Calculated properties

[r2SCAN+U+rVV10] HfI6V (space group P-31m, no. 162): abs(CQ) for V = 0.025 MHz, max. NQR freq. (V) = 0.005 MHz, zz component of the I electric-field-gradient tensor in its principal axis system = -26.7 ×10²¹ V/m², electric field gradient asymmetry η at the iodine nucleus = 0.47, abs(CQ) for I = 445 MHz, max. NQR freq. (I) = 128 MHz
[r2SCAN meta-GGA] In5IrSr (space group P4/mmm, no. 123): real part of the dielectric function at 633 nm = -7.0, imaginary part of the dielectric function at 633 nm = 22
[r2SCAN meta-GGA] CoZn (space group P4/mmm): real part of the dielectric function at 633 nm = -4.5, imaginary part of the dielectric function at 633 nm = 17
[r2SCAN+rVV10] Br3IOs (space group Cc, no. 9): net magnetization = 0.0 μB per atom